DFT results

1. non-crystalline In–Ga–Zn oxide with [In]:[Ga]:[Zn] = 2:1:3, In atom (bonded to 6 O; 3.93 Å from the defect) at interstitial H (charge -1; as H on metal; nearest metals Zn at 1.7 Å, In at 1.9 Å, Zn at 2.9 Å, Zn at 3.4 Å and Ga at 3.5 Å): LAK on r2SCAN geometries (remark: such values missed their lab check, which had only other elements; a learned potential made the glass; usually not the lowest form at this charge; includes a lasting rearrangement of the glass) indium-115 quadrupolar coupling C_Q 193 MHz
2. amorphous In2O3, In atom (bonded to 6 O; 3.56 Å from the defect) at an O vacancy (charge +2; the missing O was bonded to 3 In; nearest metals In at 2.0 Å, In at 2.1 Å, In at 2.2 Å, In at 3.4 Å and In at 3.6 Å): HSE06 on r2SCAN geometries (remark: such values missed their lab check, which had only other elements; a learned potential made the glass) indium-115 quadrupolar coupling C_Q -163 MHz
3. amorphous In-Zn oxide (In:Zn = 2:1), In atom (bonded to 6 O; 3.71 Å from the defect) at an O vacancy holding one H (charge +1; as H on metal; the missing O was bonded to 3 In; nearest metals In at 2.0 Å, In at 2.3 Å, In at 2.4 Å, In at 3.1 Å and In at 3.2 Å): r2SCAN (remark: such values missed their lab check, which had only other elements; a learned potential made the glass; the structure isn't a minimum in HSE06) indium-115 quadrupolar coupling C_Q 169 MHz, asymmetry parameter of the nuclear quadrupole interaction 0.20
4. non-crystalline In–Ga–Zn oxide with [In]:[Ga]:[Zn] = 2:1:2, In atom (bonded to 6 O; to 5 O without the defect; 2.65 Å from the defect) at interstitial H (charge -1; as a hydroxyl; nearest metals In at 2.7 Å, Zn at 2.7 Å, Zn at 2.7 Å, Ga at 2.9 Å and Zn at 3.0 Å): r2SCAN (remark: such values missed their lab check, which had only other elements; a learned potential made the glass; metals trap two of the electrons, and in HSE06 such forms are almost never as stable as charge +1; includes a lasting rearrangement of the glass) indium-115 quadrupolar coupling C_Q -198 MHz, asymmetry parameter of the nuclear quadrupole interaction 0.63
5. amorphous In-Zn mixed oxide with a molar In-to-Zn ratio of 5:1, In atom (bonded to 6 O; 3.67 Å from the defect) at interstitial H (charge +1; as a hydroxyl; nearest metals Zn at 2.4 Å, In at 2.6 Å, Zn at 2.7 Å, In at 2.7 Å and In at 2.8 Å): LAK on r2SCAN geometries (remark: such values missed their lab check, which had only other elements; a learned potential made the glass; the sign means little, as η is near 1) indium-115 quadrupolar coupling C_Q 119 MHz
6. non-crystalline In–Ga–Zn oxide with [In]:[Ga]:[Zn] = 3:2:1, In atom (bonded to 5 O; 3.76 Å from the defect) at an O vacancy (charge +2; the missing O was bonded to 3 In and 1 Ga; nearest metals In at 2.3 Å, In at 2.4 Å, Ga at 2.4 Å, In at 2.5 Å and Ga at 3.7 Å): r2SCAN (remark: such values missed their lab check, which had only other elements; a learned potential made the glass) indium-115 quadrupolar coupling C_Q 231 MHz, asymmetry parameter of the nuclear quadrupole interaction 0.81
7. non-crystalline In–Ga–Zn oxide with [In]:[Ga]:[Zn] = 1:2:1, In atom (bonded to 6 O at 2.09 to 2.27 Å), pristine, quenched model 8: r2SCAN with semicore states (remark: such values missed their lab check, which had only other elements; a learned potential made the glass) indium-115 quadrupolar coupling C_Q 160 MHz
8. non-crystalline In–Ga–Zn oxide with [In]:[Ga]:[Zn] = 10:1:1, In atom (bonded to 5 O; 3.30 Å from the defect) at an O vacancy (charge +2; the missing O was bonded to 3 In; nearest metals In at 1.8 Å, In at 2.4 Å, In at 2.5 Å, In at 3.2 Å and In at 3.3 Å): r2SCAN (remark: such values missed their lab check, which had only other elements; a learned potential made the glass) indium-115 quadrupolar coupling C_Q -235 MHz, asymmetry parameter of the nuclear quadrupole interaction 0.74
9. non-crystalline In–Ga–Zn oxide with [In]:[Ga]:[Zn] = 1:4:1, In atom (with a share of the trapped electrons; neighbours O at 2.07, 2.10, 2.11 and 2.21 Å; nearest metal Ga at 2.61 Å; 4.79 Å from the defect) at interstitial H (charge -1; as a hydroxyl; nearest metals Ga at 2.5 Å, Ga at 2.6 Å, In at 2.8 Å, Ga at 2.8 Å and Ga at 3.6 Å): HSE06 on r2SCAN geometries (remark: such values missed their lab check, which had only other elements; a learned potential made the glass; metals trap two of the electrons, and in HSE06 such forms are almost never as stable as charge +1) indium-115 quadrupolar coupling C_Q 269 MHz, asymmetry parameter of the nuclear quadrupole interaction 0.53
10. amorphous In-Zn mixed oxide with a molar In-to-Zn ratio of 1:1, In atom (bonded to 5 O; 3.66 Å from the defect) at interstitial H (charge -1; as H on metal; nearest metals Zn at 1.7 Å, In at 1.9 Å, Zn at 2.9 Å, Zn at 3.3 Å and Zn at 3.4 Å): LAK on r2SCAN geometries (remark: such values missed their lab check, which had only other elements; a learned potential made the glass; usually not the lowest form at this charge; includes a lasting rearrangement of the glass) indium-115 quadrupolar coupling C_Q -201 MHz
11. non-crystalline In–Ga–Zn oxide with [In]:[Ga]:[Zn] = 1:3:2, In atom (bonded to 5 O; 3.95 Å from the defect) at an O vacancy (charge 0; the missing O was bonded to 2 Ga and 1 Zn; nearest metals Ga at 1.5 Å, Ga at 1.5 Å, Zn at 2.0 Å, Ga at 2.9 Å and Zn at 3.5 Å): HSE06 on r2SCAN geometries (remark: such values missed their lab check, which had only other elements; a learned potential made the glass) indium-115 quadrupolar coupling C_Q 287 MHz
12. non-crystalline In–Ga–Zn oxide with [In]:[Ga]:[Zn] = 5:1:3, In atom (bonded to 5 O; 2.51 Å from the defect) at two interstitial H from a split H2 (charge 0; as one H on metal and a hydroxyl; the metals nearest to either H are Zn at 1.7 Å, Zn at 2.0 Å, In at 2.5 Å, In at 2.6 Å and In at 2.6 Å): HSE06 on r2SCAN geometries (remark: such values missed their lab check, which had only other elements; a learned potential made the glass; the sign means little, as η is near 1) indium-115 quadrupolar coupling C_Q 233 MHz
13. non-crystalline In–Ga–Zn oxide with [In]:[Ga]:[Zn] = 5:1:6, In atom (bonded to 5 O at 2.07 to 2.23 Å), pristine, quenched model 6: LAK on r2SCAN geometries (remark: such values missed their lab check, which had only other elements; a learned potential made the glass; the sign means little, as η is near 1) indium-115 quadrupolar coupling C_Q 276 MHz
14. amorphous In-Zn mixed oxide with a molar In-to-Zn ratio of 1:3, In atom (neighbours O at 2.07, 2.09, 2.09, 2.13 and 2.27 Å; nearest metal Zn at 3.03 Å; 2.8 Å from the defect) at interstitial H (charge +1; as a hydroxyl; nearest metals Zn at 2.4 Å, Zn at 2.5 Å, Zn at 2.7 Å, In at 2.8 Å and Zn at 3.0 Å): r2SCAN (remark: such values missed their lab check, which had only other elements; a learned potential made the glass) indium-115 quadrupolar coupling C_Q 293 MHz, asymmetry parameter of the nuclear quadrupole interaction 0.36
15. amorphous In-Zn mixed oxide with a molar In-to-Zn ratio of 1:2, In atom (bonded to 5 O; to 6 O without the defect; 2.42 Å from the defect) at an O vacancy with one H 2.4 Å away (charge -1; as H on metal; the missing O was bonded to 2 In and 2 Zn; the metals nearest to the vacant site are In at 1.8 Å, Zn at 2.2 Å, In at 2.4 Å, Zn at 2.4 Å and Zn at 3.5 Å): r2SCAN (remark: such values missed their lab check, which had only other elements; a learned potential made the glass; it may ionize in a larger cell; metals trap two of the electrons, and in HSE06 such forms are almost never as stable as charge +1) indium-115 quadrupolar coupling C_Q 228 MHz, asymmetry parameter of the nuclear quadrupole interaction 0.10
16. amorphous In-Ga mixed oxide with a molar In-to-Ga ratio of 3:1, In atom (bonded to 6 O; 3.54 Å from the defect) at an O vacancy holding one H (charge +1; as H on metal; the missing O was bonded to 3 In and 1 Ga; nearest metals Ga at 2.0 Å, In at 2.1 Å, In at 2.2 Å, In at 2.4 Å and In at 3.6 Å): HSE06 on r2SCAN geometries (remark: such values missed their lab check, which had only other elements; a learned potential made the glass; the sign means little, as η is near 1) indium-115 quadrupolar coupling C_Q 225 MHz